Computed values

A surface Al atom (bonded to 5 O, and to N of the adsorbate; 1.9 Å below the adsorbate-free surface's top heavy atom) beside intact adsorbed NH3 on amorphous Al2O3 with a surface OH density of 7.2 nm⁻² (adsorption density 0.90 nm⁻²) was studied in r2SCAN on r2SCAN+rVV10 geometries (remark: one small patch, and a learned potential made the glass; the surface is metastable, as it has a lower form), where its Al Bader charge (ground state) equals 2.52 e and its q_Bader(Al) with the core hole (hole charge included) equals 2.95 e.
Os on Al's site in wurtzite AlN in P63mc (charge +1, atom: Al with 4 N at 1.88 to 1.99 Å, 4.7 Å from the defect) was studied in r2SCAN, where its net Bader charge on Al in the ground state equals 2.40 e and its change in Al Bader charge relative to the perfect crystal equals 0.00 e.
Within r2SCAN, Al on Ru's site at the antiphase boundary on (112) in RuAl in Pm-3m (with a shift of 1/2[11-1], after sliding sideways from the ideal structure) is found to have a Bader charge of Al at the site nearest the fault plane of 1.66 e, a nearest-neighbor distance of Al on the site nearest the fault plane of 2.529 Å, a Q_Bader(Al), far from the fault of 0.73 e, an Al nearest-neighbour distance far from the fault plane of 2.697 Å and a V_rel (far from the fault) of 3.0 Å^3.